compound  symmetry  functional  result
SnF3  Fm-3m  r2SCAN meta-GGA  mass density 3.54 g/cm3; decomposition energy (negative if stable) 36 meV per atom; cohesive energy 4.04 eV/atom
monoclinic C4H2O2SCl2  C2/c, #15  r²SCAN+rVV10  calculated band gap 2.37 eV